When a (110) film of TaNiGa (about 12 Å thick) is calculated with r2SCAN-L, the near-Fermi-level density of states (DOS, window half-width ≈ 0.2 eV) is 0.615 states/eV per atom.
When a (100) slab of V-Rh compound VRh₈ (thickness ≈ 8 Å, indexed as {110} in the underlying cubic cell, Ir substituted for the outermost Rh) is calculated with hybrid DFT (HSE06), the near-Fermi-level density of states (DOS, window half-width ≈ 0.2 eV) is 0.748 states/eV per atom.
We ran BEEF-vdW on RuPdGa2 (Fm-3m) and found that its near-Fermi-level density of states (DOS, window half-width ≈ 0.2 eV) is 0.420 states/eV per atom and its mean Fermi speed is 5.027 10⁵ m/s.
When a (112̄0)-oriented surface of SnSi₃C (R3m) (7.4 Å thick) is calculated with DFT (r2SCAN), the near-Fermi-level density of states (DOS, window half-width ≈ 0.2 eV) is 0.203 states/eV per atom.
When a (110)-oriented surface of Hf-Zr-Fe compound Hf₃ZrFe₄ (P4/mmm) (6.6 Å thick) is calculated with DFT (r2SCAN) (remark: doubtful), the near-Fermi-level density of states (DOS, window half-width ≈ 0.2 eV) is 1.006 states/eV per atom.
We ran rev-vdW-DF2 on tantalum molybdenum nitride (TaMoN) (R3m) and found that its near-Fermi-level density of states (DOS, window half-width ≈ 0.2 eV) is 0.607 states/eV per atom and its mean Fermi speed is 3.704 10⁵ m/s.
We ran optB88-vdW on the (100) surface of LaRhSi2 (P21/m) (8.8 Å film) and found that its near-Fermi-level density of states (DOS, window half-width ≈ 0.2 eV) is 0.484 states/eV per atom.
We ran r2SCAN+rVV10 on a (101̄0)-oriented surface of Hf-Ni-Zn-Al compound Hf₂Ni₄ZnAl (P3̄m1) (10.5 Å thick) and found that its near-Fermi-level density of states (DOS, window half-width ≈ 0.2 eV) is 0.539 states/eV per atom.